Simulation summary

- orthorhombic manganese cobalt oxide MnCoO4 (110) (Imma), film 6.0 angstroms in thickness: HISS largest local spin magnetic moment μ_spin 2.826 Bohr magnetons
- rhombohedral titanium vanadium oxide TiVO3 (R-3): r2SCAN+rVV10 largest local spin magnetic moment μ_spin 1.996 Bohr magnetons
- titanium chloride TiCl3, 2D sheet: GGA-PBEsol largest local spin magnetic moment μ_spin 0.722 Bohr magnetons
- BaVS3 (C2221), (110) surface, 22.9 Å film: r²SCAN largest local spin magnetic moment μ_spin 1.039 Bohr magnetons
- cubic calcium iron oxide CaFe3O4 (Pm-3m): HSE largest local spin magnetic moment μ_spin 3.650 Bohr magnetons
- 9M-IrBaO3: HSE largest local spin magnetic moment μ_spin 0.681 Bohr magnetons
- rhombohedral sodium chromium selenide NaCrSe2 (11-20) (R3m), film 3.7 angstroms in thickness: r2SCAN+rVV10 largest local spin magnetic moment μ_spin 3.079 Bohr magnetons
- ScInCrF6 (C2), (100) surface, 8.7 Å film: HSE largest local spin magnetic moment μ_spin 3.232 Bohr magnetons
- orthorhombic CoFeCuSrF8 (Cmm2): r²SCAN largest local spin magnetic moment μ_spin 4.048 Bohr magnetons
- Hf3TiBr10I2 (Cm): r2SCAN+D3(BJ) largest local spin magnetic moment μ_spin 1.476 Bohr magnetons
- triclinic NiSe2V2O10 (P-1): r²SCAN largest local spin magnetic moment μ_spin 1.616 Bohr magnetons
- orthorhombic hafnium titanium vanadium oxide Hf2TiVO8 (Pmmm): HSE largest local spin magnetic moment μ_spin 0.825 Bohr magnetons
- 1T-PtS2 (P-3m1), vanadium at the Pt position, dopant: V, 16.7%: rVV10 largest local spin magnetic moment μ_spin 1.272 Bohr magnetons
- monoclinic TmNaS2O8 (010) (P21/m), film 3.4 angstroms in thickness: HSE largest local spin magnetic moment μ_spin 1.943 Bohr magnetons
- tetragonal MnTl2Cl2Br4 (101) (I4/mmm), film 5.7 angstroms in thickness: HSE largest local spin magnetic moment μ_spin 3.403 Bohr magnetons
- monoclinic aluminum vanadium oxide Al2V2O7 (C2/c): HSE largest local spin magnetic moment μ_spin 0.816 Bohr magnetons
- trigonal Sn3Ti2S6Se4 (P3m1), neutral missing S atom (site 2 of 6), 45 atoms/cell: r²SCAN largest local spin magnetic moment μ_spin 0.543 Bohr magnetons
- tetragonal rubidium potassium manganese fluoride Rb2KMnF6 (I4/m): GGA-PBEsol largest local spin magnetic moment μ_spin 3.328 Bohr magnetons
- monoclinic indium manganese zirconium sulfide In2MnZr2S6 (C2/m): HSE (remark: not the ground state) largest local spin magnetic moment μ_spin 4.548 Bohr magnetons
- rhombohedral calcium nickel oxide CaNi4O8 (R-3m): TASK largest local spin magnetic moment μ_spin 1.741 Bohr magnetons
- Ti3CrN4 (Pmmm), neutral Cr vacancy, 32-atom cell: HSE largest local spin magnetic moment μ_spin 2.438 Bohr magnetons
- trigonal lead cobalt fluoride PbCo2F6 (P-31m): BLYP largest local spin magnetic moment μ_spin 2.674 Bohr magnetons
- monoclinic calcium vanadium oxide CaV2O6 (C2/m), Ge at the O position (site 3 of 3), site fraction 1/18: r2SCANh (remark: doubtful: differences from other cells or methods may come from unequal k-meshes, smearings or other settings) largest local spin magnetic moment μ_spin 1.033 Bohr magnetons
- trigonal magnesium nickel oxide Mg2NiO3 (11-20) (P-3m1), film 8.9 angstroms in thickness: PBEsol+U largest local spin magnetic moment μ_spin 1.769 Bohr magnetons